Within LAK with a full core hole on r²SCAN geometries, the mean spectrum of 8 random O atoms in a-InGaO (In:Ga = 3:1) (pristine structure from quench run 1, 1 eV line broadening, absolute energy scale set by the measured peak of ZnO) (remark: not checked against measurements; a learned potential made the glass) is found to have a σ_peak (O K-edge absorption, 1st of 2 peaks) of 0.94 Mb and an O K-edge XAS peak cross-section (peak 2 of 2) of 0.71 Mb.

H on N's site in wurtzite AlN in P63mc (charge -2, H relaxed off the site, like an interstitial beside a vacancy) was studied in r2SCAN (remark: its structure depends on the supercell's size), where its minimum hydrogen–nitrogen separation within the combined coordination environment of H and its starting site equals 2.33 Å, its H–N bond-stretching force constant (closest N atom among the neighbours of H and of its original site) equals 2.9 eV/Å², its d(H–N) for the 2nd closest N neighboring H or its starting site equals 2.34 Å, its spring constant for stretching between hydrogen and the 2nd closest nitrogen atom adjacent to it or to its initial position equals 2.2 eV/Å², its d(H–Al) for the 4th closest Al atom among the neighbours of H and of its initial site equals 2.41 Å and its H–Al stretching force constant for the 4th nearest Al among the neighbors of H and of its initial site equals -1.1 eV/Å².

Within DD-r²SCAN, Te on O's site in monoclinic ZrO2 in P21/c (on the O site with 3 Zr neighbours at a mean 2.09 Å, net spin 0 μB at charge +2 and 1 μB at charge +1, in a metastable form at charge +1) (remark: it has rearranged away from the named sites; one charge is never the lowest (negative U)) is found to have a mass-weighted atomic displacement between the relaxed +2 and +1 charge states of 4.48 amu^½ Å and a ΔR_max between charge states +2 and +1 of 0.40 Å.

Within r2SCAN, an O atom (bonded to 3 In and 1 Zn; 2.63 Å from the defect) at an O vacancy holding two H (charge +2; as one H on metal and a hydroxyl; the missing O was bonded to 1 In and 3 Zn; nearest metals Zn at 2.0 Å, Zn at 2.3 Å, Zn at 2.4 Å, In at 2.4 Å and Zn at 3.2 Å) in a-InZnO (In:Zn = 1:3) (remark: such values missed their lab check; a learned potential made the glass; the sign means little, as η is near 1) is found to have an electric quadrupole coupling constant C_Q of the O-17 nucleus of 3.16 MHz and an asymmetry η_Q of the quadrupole coupling tensor of 0.95.

the reaction Ti(N(CH3)2)3(Cp)* → Ti(cyclo[CCHCHCHCH])(N(CH3)2)3* + H* on Al-terminated Al3Ti(110) was studied in RPBE//rev-vdW-DF2 (remark: this method puts whole depositions too far uphill), where its reaction energy relative to isolated adsorbed species, without coadsorbate interactions equals 0.52 eV.

Within rev-vdW-DF2, the reaction Ru(tmm)(CO)3(g) + 2 N2H4(g) → Ru(s) + 4 HCN(g) + 3 CO(g) + 5 H2(g) (tmm: trimethylenemethane) (remark: this method missed its lab check, putting depositions too far uphill) is found to have a reaction energy (electronic) of 7.03 eV, a Gibbs free energy change at 200 °C for gaseous reactants and products each at 1 bar of -0.49 eV, a Gibbs free energy change at 300 °C for gaseous reactants and products each at 1 bar of -1.74 eV and a Gibbs free energy change at 400 °C for gaseous reactants and products each at 1 bar of -3.01 eV.

A vacancy of Co in fluorite-type CoSi2 in Fm-3m was studied in r2SCAN (remark: not checked against measurements), where its relaxation volume equals -3.7 Å^3, its biaxial strain coefficient of the formation energy, (001) plane, tensile strain positive equals 36 meV/% and its ∂E_form/∂ε for [100] uniaxial loading with free lateral relaxation, tensile strain positive equals 11 meV/%.

the first transition state in the aqueous cleavage of the Ge-O bond of Ge(OH)F2-OGe(OH)3 (a cluster model of GeO2) by HF (3 further explicit waters, etchant at 1 mol/L, associative path; at this point: Ge-F forms and H transfer) was studied in B3LYP-D4/C-PCM, where its Ge(central)–O(leaving) bond length equals 1.741 Å, its magnitude of the imaginary vibrational frequency equals 57 cm-1, its Ge···F distance for the bond being formed equals 2.723 Å and its attack angle relative to the bond to the leaving group equals 81 °.

An O atom (in C4H10AlO4; bonded to C and Al; accepting an H bond from O) of the adsorbed product of the step O-AlMe(OiPr)* + O3 → O-Al(OiPr)(CH2-OOOH)* (earlier: AlMe2(OiPr) monomer binds at O-H and loses Me as CH4) on (101) surface of α-cristobalite SiO2 with a single-silanol density of 4.9 nm⁻² (surface coverage 0.61 nm⁻²) was studied in HSE06 ΔSCF on r²SCAN+rVV10 geometries (remark: not checked against measurements; the product may have lower forms), where its O 1s BE shift (ref. O bound to C and Al in DMAI vapor) equals 0.13 eV.

An O atom (bonded to 3 In; 2.81 Å from the defect) at interstitial H (charge -1; as a hydroxyl; nearest metals Ga at 2.7 Å, Zn at 2.7 Å, In at 2.9 Å, In at 2.9 Å and In at 3.1 Å) in amorphous In-Ga-Zn-O (In:Ga:Zn = 2:2:1) was studied in LAK on r²SCAN geometries (remark: such values missed their lab check; a learned potential made the glass; metals trap two of the electrons, and in HSE06 such forms are almost never as stable as charge +1), where its electric quadrupole coupling constant C_Q of the O-17 nucleus equals 4.99 MHz.

[Fe(CH2N5)(H2O)5]+ (solvent: water) (octahedral, quintet, ligand bound by 1 ring N; ligand, in any protonation state: 5-aminotetrazolate) was studied in B3LYP-D4/C-PCM with 12 explicit outer waters, where its d_av(Fe–N_ring) equals 2.184 Å, its mean bond length ⟨Fe–O_w⟩ equals 2.172 Å, its number of H-bonds donated by the solute to the outer waters equals 10 and its number of HOH···solute hydrogen bonds from the outer waters equals 5.

Within r²SCAN+rVV10, one Xe atom in amorphous Si4O5N2 network (TS at one cell's bottleneck, 9 Si/2 N/7 O ring, center 1.84 Å from nearest undisplaced glass atom, min. contact Xe–O 2.61 Å) (remark: a learned potential made the glass) is found to have a guest harm. vib. freq. (highest, glass fixed) of 200 cm-1 and an ω_harm of the guest (2nd highest mode, fixed host) of 150 cm-1.

Within r2SCAN, the CsCl-type RuAl(110) / 7 atomic planes of N-terminated rock-salt TaN(111) / CsCl-type RuAl(110) junction (listed from the bottom up, matched at 8:12:8 surface cells, strained by up to 3%, each crystal's close-packed rows turned from the last one's by 7° then 7°) (remark: an idealized interface; a layer is distorted or partly rebuilt) is found to have a net charge per unit area of the bottom RuAl from Bader analysis of 5.1 e/nm², a Q_Bader/A of the TaN of -10.2 e/nm² and an areal net Bader charge of the upper RuAl of 5.1 e/nm².

The reaction Si-N + HCl → Si-Cl + H-N of one molecule with one Si-N bond in hydrogenated a-SiCN containing 39 atom % H (Si36N22C28H54 supercell) (at one 1.77 Å bond picked as typical, with the attacked Si bonded to 3 N and 1 C, and the leaving N to 3 Si at angles of 118° and 122° to the bond, before the molecule comes) was studied in r²SCAN+rVV10 (remark: the glass is a bond-switching model), where its net Bader charge of the silicon atom under attack equals 3.03 e and its net atomic charge of the leaving N from Bader analysis equals -2.31 e.

Within BEEF-vdW on rescaled rev-vdW-DF2 geometries, Sc-terminated ScSi(010) with one Si atom 2.1 Å below the surface replaced by W (axes c < a < b, W relaxes off the site) (remark: the same calculation in rev-vdW-DF2 missed its lab check on pure metals; a host atom moved far off its site) is found to have an E_sub (W replacing Si, solid W and Si as references) of 3.22 eV.

AlN (wurtzite), Zn content 25% and Ti content 25% of cation sites (fully relaxed, single Al24Zn12Ti12N48 SQS, single domain) was studied in PBEsol (remark: not checked against measurements), where its stiffness matrix element C11 equals 294 GPa, its stiffness matrix element C12 equals 139 GPa, its stiffness matrix element C13 equals 126 GPa, its stiffness matrix element C33 equals 248 GPa and its stiffness matrix element C44 equals 79 GPa.

an As dangling bond (backed by two Ga) with added Cl near the interface of Al2O3 on As-terminated GaAs(001) (0.7 Å below the upper Al2O3/As-terminated GaAs(001) interface (interface 1), in the GaAs) was studied in r2SCAN (remark: one site in one model; the site was built around H, so may be tight; a lower structure may be missing; the passivant doesn't stay bonded at the defect; the defect moves or rebonds away from this site; not checked against measurements), where its defect passivation energy with a reservoir of Cl2 molecules and a mid-gap Fermi level in GaAs (negative for an exothermic reaction) equals -2.35 eV and its passivation reaction energy (negative if exothermic) from HCl, releasing 1/2 H2 (Fermi level at mid-gap of GaAs) equals -1.38 eV.

Within optB88-vdW//rev-vdW-DF2, CH3CH2CH2CH2 adsorbed on Si-terminated NbSi2(10-12) (remark: the same calculation in rev-vdW-DF2 missed its lab check) is found to have a formation energy (reference species: CH4(g), H2(g)) of 1.65 eV.

Within HISS, interstitial F in monoclinic HfO2 in P21/c (net spin 1 μB at charge 0 and 0 μB at charge -1, in a metastable form at charge 0) (remark: the host also self-traps holes; from an extrapolated curve; such barriers missed their lab check, and real ones can be far lower) is found to have a classical barrier for hole capture at charge state -1 (configuration-coordinate diagram) of 0.00 eV.

The reaction Ru(tmm)(CO)3 → C7H5O3Ru* + H* (by C-H scission; Ru(tmm)(CO)3 = tricarbonyl(trimethylenemethane)ruthenium) at a full inhibitor layer of (dimethylamino)trimethylsilane (bound by SiMe3(NMe2) → SiC5H14N* + ½ H2; 2.0 per nm²) on bare cobalt(0001) (1.47 nm² surface unit cell) was studied in optB88-vdW//r²SCAN+rVV10 (remark: not checked against measurements; the inhibitors move aside, over an unknown barrier), where its ΔE_r for forming the adsorbed products from the non-interacting reactants equals -1.63 eV.

The reaction [C2H5O]* + HfCl4 → Cl* + [C2H5O]HfCl3 at a full inhibitor layer of ethanol (bound by EtOH → C2H5O* + ½ H2; 6.7 per nm²), less one molecule per cell, on clean (100) surface of TiN (1.78 nm² slab cell, gas phase at 10 Pa) was studied in transition-state theory on r²SCAN+rVV10 (remark: not checked against measurements; from a constrained structure, not a true saddle; in the adsorbed product the ligand only bridges to the surface; the constraint may raise the top; the products lie above the transition state; with estimated vibrations), where its log10 of the backward rate constant (s⁻¹) at 250 °C equals 1.9.

A Si atom (bonded to 1 O at 1.61 Å and 3 C at 1.84 to 1.98 Å; 2.2 Å from the defect's centre; 0.2 Å into the 4H-SiC from the interface at the C face (000-1) of 4H-SiC) at interstitial C (charge +2; 2.3 Å into the 4H-SiC from the interface at the C face (000-1) of 4H-SiC) in a stack of SiO2/4H-SiC stack with (0001) and (000-1) interfaces was studied in r²SCAN ΔSCF on HSE06 geometries (remark: atoms' shifts narrowly missed their lab check; one small model of the interface; the frozen core made Si's shifts 12% too large in test molecules), where its ΔBE(Si 2p) vs. the interior average of defect-free 4H-SiC equals 2.08 eV.

Within DD-RSH-CAM, P on As's site in α-As2Te3 in C2/m (on the 4i site with 3 Te neighbours at a mean 2.67 Å) is found to have a d_NN(P–Te) at q = 0 of 2.49 Å and a Δr(P) from the lattice site, q = 0 of 0.12 Å.

A free-standing 1.33 nm diameter [0001] nanowire of WC (tungsten carbide) in P-6m2, no. 187 (38 atoms per unit cell, composition W19C19) was studied in r2SCAN (remark: not checked against measurements; partly reconstructed from the ideal cut; magnetic here, unlike the bulk, perhaps spuriously), where its per-atom excess energy E_exc vs. bulk (0 K) equals 0.743 eV per atom and its energy relative to bulk, normalised to the nominal surface area (T = 0 K) equals 3.80 J/m².

a free-standing (001) film of 8 cation layers cut from α-PbO2-type (Pbcn) GeO2 (indexed on a 4.3 × 5.3 × 4.8 Å cell, bare) was studied in PBEsol on r²SCAN+rVV10 geometries (remark: not checked against measurements), where its γ_surf (mean of both faces) equals 1.41 J/m², its total energy minus that of the bulk rutile (P42/mnm) phase equals 350.3 meV per cation, its energy of the parent bulk crystal relative to bulk rutile (P42/mnm) equals 98.0 meV per cation and its magnitude of the vacuum-level offset between the two faces equals 0.00 eV.

Within rev-vdW-DF2, the decomposition of chemisorbed or physisorbed CH3CH(CH3)CH3 to surface-bound CH3CH(CH2)CH3 and H on Al/Rh-terminated RhAl(110) is found to have a length of the breaking C-H bond in the transition state of 1.67 Å, a magnitude of the imaginary frequency at the transition state in the rigid-slab approximation of 892 cm-1, a net charge on the adsorbate at the saddle point (Bader partitioning) of -0.14 e and a ΔZPE‡ (forward) of -0.13 eV.

interstitial oxygen in amorphous indium gallium zinc oxide (In:Ga:Zn = 1:3:2) (peroxide site, bond lengths at q = 0: O(1)–Ga 1.92 Å, O(1)–Zn 2.12 Å, O(2)–Ga 1.89 Å, O(2)–Zn 2.00 Å) was studied in r2SCAN (remark: a learned potential made the glass; not checked against measurements, and a related check on crystals missed; the RPA puts such levels lower in energy; one site in one model), where its (0/2-) charge transition level below the CBM equals 0.91 eV.

Within LDA on r²SCAN geometries, slip by 1/3[-1-123] on (11-22) in BN in P63mc (between atomic planes 0.82 Å apart) (remark: not checked against measurements) is found to have an unstable stacking energy, atoms relaxed only perpendicular to the fault plane of 7395 mJ/m².

Within r2SCAN, Ge (Fd-3m) with N on 1.56% of the Ge sites (6.8×10²⁰ cm⁻³) (periodic array of neutral dopants, at the undoped r2SCAN lattice, no spin-orbit coupling, conduction band edge taken at L) (remark: not checked against measurements) is found to have a doping-induced valence band edge shift (aligned at the host cores) of -0.074 eV, a remaining spectral weight at the top of the valence band of 92 % and a N character at the top of the valence band of 1.9 %.

Within RPBE//rev-vdW-DF2, the surface reaction Al(CH3)Br2_ads → AlBr2_ads + CH3_ads on Al3Ta(110), Al termination (remark: no saddle, and the path may rise further; the top lies below the separated reactants or products) is found to have a barrier along the proposed path, relative to the adsorbed reactant of 0.44 eV and a maximum energy along the proposed reaction path, relative to the gas-phase reactant of -0.75 eV.

Within LAK on r²SCAN geometries, an O atom (bonded to 5 Zn; 3.41 Å from the defect) at interstitial H (charge +1; as a hydroxyl; nearest metals Zn at 2.5 Å, In at 2.6 Å, Zn at 2.6 Å, Ga at 2.7 Å and Zn at 2.9 Å) in low-density non-crystalline InGaZnO4 (mass density 5.53 g/cm³) (remark: such values missed their lab check; a learned potential made the glass; the structure isn't a minimum in HSE06; includes a lasting rearrangement of the glass) is found to have an electric quadrupole coupling constant C_Q of the O-17 nucleus of 2.12 MHz.

a free-standing (100) film of 8 cation layers cut from anatase (I41/amd) TiO2 (2×1 cell, with 2 NH3 taken up on each face per 72 Å² cell) was studied in r²SCAN+rVV10 (remark: not checked against measurements), where its avg. cation Bader charge, cation layer no. 1 from surface, avg. of both faces equals 2.30 e, its avg. cation Bader charge, cation layer no. 2 from surface, avg. of both faces equals 2.33 e, its avg. cation Bader charge, cation layer no. 3 from surface, avg. of both faces equals 2.36 e and its avg. cation Bader charge, cation layer no. 4 from surface, avg. of both faces equals 2.36 e.